Computed values

Crystal	Symmetry	System	Functional	Remark	Net spin on the atom (in its Voronoi cell) [electrons]
baddeleyite-type HfO2	-	tin dopant on a hafnium site neighboring a tungsten dopant on a hafnium site, charge 0, spin 1, about C1 symmetry, nucleus: Hf with 7 O at 2.04 to 2.25 Å, 3.41 Å from the atom with the most spin	DD-PBE0 on HSE06 geometries	-	0.003
4H-SiC	P63mc	iridium dopant on a silicon site, 4H polytype, charge -1, spin 1, on the hexagonal site of Si, about Cs symmetry, nucleus: Si with 4 C at 1.85 to 1.90 Å, 3.11 Å from the atom with the most spin, mean of 2 alike	r2SCAN on HSE06 geometries	the ground state is unsure	0.040